Calculated properties

HSE06 gives LaRh2GeSb [P4/nmm] a calculated bandgap energy of 0.00 eV.
r²SCAN gives Cr2MnC [Cmcm] an elastic stiffness constant C11 of 382 GPa, an elastic stiffness constant C12 of 72.8 GPa, an elastic stiffness constant C13 of 90.6 GPa, an elastic stiffness constant C22 of 225 GPa, an elastic stiffness constant C23 of 57.5 GPa and an elastic stiffness constant C33 of 336 GPa.
r²SCAN predicts that La3TaO7 [P-1] has a shear modulus of 69.3 GPa, an E of 180 GPa, a ν of 0.30, a mass per unit volume of 7.02 g/cm3, a modulus of hydrostatic compression of 145 GPa and a universal anisotropy index A^U of 0.23.
r²SCAN gives wurtzite BAs a valence-band separation E_v1 − E_v2 of 0.00 eV.
r²SCAN predicts that Cu2CdGeSe2S2 [Fmm2] has a c-axis electron effective mass of 0.11 m₀, a b-axis electron effective mass of 0.12 m₀ and an electron effective mass m_e* along the a direction of 0.13 m₀.
r²SCAN predicts that Zr2CoPTe [P63/mmc] has an imaginary dielectric function ε_2 (interband only) at 0.5 eV of 11, an imaginary dielectric function ε_2 (interband only) at 0.75 eV of 5.2, an imaginary dielectric function ε_2 (interband only) at 1 eV of 4.4, an imaginary dielectric function ε_2 (interband only) at 1.25 eV of 15, an imaginary dielectric function ε_2 (interband only) at 1.5 eV of 18 and an imaginary dielectric function ε_2 (interband only) at 2 eV of 14.
r²SCAN gives Sc3Ir2Zn [Cmmm] a plasma energy of 4.48 eV, an rms band velocity at the Fermi level of 5.01 ×10⁵ m/s, a figure of merit ρ_0λ of 13.2 ×10⁻¹⁶ Ω m², a ħω_p,min of 4.00 eV, a highest plasma frequency ω_p in any direction of 4.89 eV and a product of resistivity and electron mean free path along the most favourable axis of 10.8 ×10⁻¹⁶ Ω m².
r²SCAN predicts that Y2NiRuAl [Imm2] has a volume per atom of 19.4 Å³/atom.
r²SCAN gives Cs3PO3S [P21/m] a m_h* along b of 6.3 m₀, a hole effective mass at 7 degrees from the crystallographic a direction of 11 m₀ and a hole mass 7° off the ab-plane normal of 34 m₀.
r²SCAN predicts that Li3Mg4Cu [P4/mmm] has an imaginary dielectric function ε_2 (interband only) at 0.5 eV of 38, an imaginary dielectric function ε_2 (interband only) at 0.75 eV of 12, an imaginary dielectric function ε_2 (interband only) at 1 eV of 5.0, an imaginary dielectric function ε_2 (interband only) at 1.25 eV of 5.7, an imaginary dielectric function ε_2 (interband only) at 1.5 eV of 9.2 and an imaginary dielectric function ε_2 (interband only) at 2 eV of 15.
HSE06 gives Ca3VCl8 [R-3m] a calculated bandgap energy of 4.35 eV.
r²SCAN predicts that Y3ZnGa2 [P4/mmm] (remark: metallic, and in good metals electrons carry most of the heat) has a bulk modulus divided by modulus of rigidity of 1.67, a longitudinal wave velocity of 4.67 km s⁻¹, a transverse sound velocity of 2.69 km s⁻¹, an average elastic wave velocity v_m of 2.99 km s⁻¹, a T_Debye of 315 K and a minimum lattice thermal conductivity of 0.70 W/m·K.
r²SCAN predicts that YScPdAu [Amm2] has an imaginary dielectric function ε_2 (interband only) at 3 eV of 7.5 and an imaginary dielectric function ε_2 (interband only) at 5 eV of 6.3.
r²SCAN gives Mg2FeRuAs2 [C2/m] a NN Fe–As separation of 2.51 angstrom, a NN Ru–As separation of 2.54 angstrom and a NN Mg–As separation of 2.67 angstrom.
r²SCAN predicts that La3Ni4P4 [Immm] has a DOS at the Fermi level of 0.44 per eV per atom.
r²SCAN predicts that Tl2PdF6 [P-3m1] has a calculated bandgap energy of 2.06 eV.
r2SCAN+rVV10 gives Rb2PbIBr6 [P-1] a NN I–Br separation of 2.71 angstrom, a NN Pb–Br separation of 2.79 angstrom and a NN Rb–Br separation of 3.51 angstrom.
r²SCAN predicts that YTa2Co9 [R-3m] has an unsigned on-site spin magnetic moment (Y, w/ SOC) of 0.21 μ_B and a total m_s (with SOC) of 13.70 μB per formula unit.
r²SCAN predicts that Pt2Cu3Zn8 [C2/m] has a partial DOS of Pt 5d states at E_F per eV and Pt atom of 0.22, a partial DOS of Cu 3d states at E_F per eV and Cu atom of 0.088 and a partial DOS of Zn 3d states at E_F per eV and Zn atom of 0.007.
r2SCAN+rVV10 predicts that WMo3Te2Se4S2 [P3m1] has a DOS at the Fermi level of 0.062 per eV per atom.
r²SCAN gives YSc5P6 [C2/m] (remark: metallic, and in good metals electrons carry most of the heat) a bulk modulus divided by modulus of rigidity of 1.47, a longitudinal wave velocity of 7.32 km s⁻¹, a transverse sound velocity of 4.37 km s⁻¹, an average elastic wave velocity v_m of 4.84 km s⁻¹, a T_Debye of 535 K and a minimum lattice thermal conductivity of 1.2 W/m·K.
r²SCAN predicts that PtSnO4 [Cmmm] has a bulk modulus B_0 of 227 GPa.
r²SCAN gives MnRuPtZn [F-43m] a magnetic moment per atom of 0.00 μB per atom.
r²SCAN gives Pt4GaSb [P4/mmm] an imaginary dielectric function ε_2 (interband only) at 0.5 eV of 43, an imaginary dielectric function ε_2 (interband only) at 0.75 eV of 21, an imaginary dielectric function ε_2 (interband only) at 1 eV of 18, an imaginary dielectric function ε_2 (interband only) at 1.25 eV of 15, an imaginary dielectric function ε_2 (interband only) at 1.5 eV of 17 and an imaginary dielectric function ε_2 (interband only) at 2 eV of 16.
r²SCAN gives Co3GeN [Cmcm] a Weiss constant θ of -294 K.
r²SCAN predicts that Tm2ReC2 [Pnma] has an elastic stiffness constant C11 of 271 GPa, an elastic stiffness constant C12 of 57.3 GPa, an elastic stiffness constant C13 of 87.2 GPa, an elastic stiffness constant C22 of 311 GPa, an elastic stiffness constant C23 of 67.8 GPa and an elastic stiffness constant C33 of 254 GPa.
r2SCAN+U+rVV10 gives C7H10CoN2O11 [P-1] an electron effective mass for density of states calculations of 13 m₀, a conduction band effective density of states N_c at 300 K of 1.2e+21 cm^-3, an energy offset of the next same-spin conduction band of 0.01 eV, an energy of the opposite-spin conduction band minimum above the CBM of 0.01 eV, a hole effective mass of 42 m₀ and a hole DOS mass m_dh of 10 m₀.
r²SCAN predicts that Ba2AgIrO6 [Fm-3m] has a number of electrons in occupied 4d states per Ag atom of 9.4, a silver 4d band centre (filled states only, Fermi level at zero) of -3.04 eV, a number of electrons in occupied 5p states per Ba atom of 5.9, a barium 5p band centre (filled states only, Fermi level at zero) of -11.27 eV, a number of electrons in occupied 5d states per Ir atom of 6.0 and an iridium 5d band centre (filled states only, Fermi level at zero) of -5.01 eV.
r²SCAN predicts that BaCa6Mg2 [C2/m] has an elastic stiffness constant C44 of 14.8 GPa, an elastic stiffness constant C55 of 11.8 GPa, an elastic stiffness constant C66 of 16.7 GPa, an elastic stiffness constant C15 of -6.1 GPa, an elastic stiffness constant C25 of -0.5 GPa and an elastic stiffness constant C35 of 7.0 GPa.
r²SCAN gives BaNi5Ge2 [Immm] a number of electrons in occupied 4p states per Ge atom of 3.3 and a germanium 4p band centre (filled states only, Fermi level at zero) of -3.85 eV.
r²SCAN predicts that MgAu2F8 [I-4] has a NN Au–F separation of 1.90 angstrom and a NN Mg–F separation of 1.94 angstrom.
HSE06 gives Ba2PF [P3m1] a calculated bandgap energy of 1.80 eV.